When HfWGe₂Si₂ [P4mm] (at the lattice parameters of NbWGe₂Si₂) is calculated with PBEsol, the bulk resistivity at room temperature is 19 μΩ cm.
We ran rSCAN on cadmium stannate [C2/m] and found that its directional harmonic mean hole mass ⟨1/m_h*⟩⁻¹ is 1.376 m_0.
We ran HSE06 on Au₃In [I4/mmm] and found that its density of states within about 0.2 eV of the Fermi energy is 0.277 states/eV per atom.
When Ta2NbRu2Cu [P4mm] is calculated with PET-OMat-S (machine-learned potential) (remark: doubtful: it relaxed to a cell whose proportions differ from the given one's by over 8%), the volume per atom is 16 Å3/atom.
When InAlO₃ [R3̄] is calculated with PBEsol, the static relative permittivity is 12.
We ran DD-RSH-CAM on LiCuGa2Se2S2 [C2] (+2.4% biaxial strain in the (010) plane, other dimensions held) and found that its computed band gap is 3.0 eV.
We ran PBEsol on BaCuSn₂ [R3̄m] and found that its density of states within about 0.2 eV of the Fermi energy is 0.331 states/eV per atom, its ⟨v_F⟩ is 6.764 10⁵ m/s, its G_H is 27.02 GPa, its Hill-averaged Young's modulus is 68.73 GPa, its elastic modulus C11 is 93.19 GPa and its elastic modulus C12 is 32.49 GPa.
When GaAl4N5 [Immm] is calculated with r²SCAN, the lowest zone-centre optic mode frequency (negative when imaginary) is 162.1 cm-1, the Tr(κ_L)/3 at room temperature is 30.18 W/(m K) and the direction-averaged lattice contribution to the thermal conductivity at room temperature with every element isotopically pure is 30.38 W/(m K).
We ran PBEsol+DMFT on HfTiP [P4/nmm] and found that its computed band gap is 0.0 eV.
We ran vdW-DF3-opt1 on HfNbSnS₆ [R3] and found that its density of states within about 0.2 eV of the Fermi energy is 0.236 states/eV per atom.
We ran AM05 on WPt₂ [Immm] and found that its density of states within about 0.2 eV of the Fermi energy is 0.545 states/eV per atom and its ⟨v_F⟩ is 5.727 10⁵ m/s.
We ran TM on WPt₂Al [P4/mmm] (at the lattice parameters of WRh₂Al) and found that its density of states within about 0.2 eV of the Fermi energy is 0.696 states/eV per atom and its ⟨v_F⟩ is 3.981 10⁵ m/s.